First-principles data

LaNb8O14 [Pbam] by DFT-r2SCAN -> bulk elastic modulus 202 GPa
Ca2YGa6 [P6/mmm] by DFT-r2SCAN -> bulk elastic modulus 61 GPa
Ir3Te2Se4 [C2/m] by DFT-r2SCAN -> bulk elastic modulus 110 GPa
La3Zn4Al2 [C2/m] by DFT-r2SCAN -> bulk elastic modulus 59 GPa
Ag2Ga2Se3S [C2] by DFT-r2SCAN -> bulk elastic modulus 52 GPa
CsLiLa2O4 [Cmcm] by DFT-r2SCAN -> bulk elastic modulus 79 GPa
WPd4 [R-3m] by DFT-r2SCAN -> bulk elastic modulus 209 GPa
BaZr(PO4)2 [P-3] by DFT-r2SCAN -> bulk elastic modulus 36 GPa
Sr4Zn3Si5 [P-6m2] by DFT-r2SCAN -> bulk elastic modulus 54 GPa
schafarzikite-type ZnSb2O4 by DFT-r2SCAN -> bulk elastic modulus 54 GPa
SmPd2Ga [Pnma] by DFT-r2SCAN -> bulk elastic modulus 114 GPa
TaNi2Au [I-4m2] by DFT-r2SCAN -> bulk elastic modulus 227 GPa
Al12Si [Im-3] by DFT-r2SCAN -> bulk elastic modulus 80 GPa
Sr2In [I4/mmm] by DFT-r2SCAN -> bulk elastic modulus 20 GPa
Pd3Cu2Ga4 [C2/m] by DFT-r2SCAN -> bulk elastic modulus 139 GPa
CaIrZnSn [Cmc21] by DFT-r2SCAN -> bulk elastic modulus 69 GPa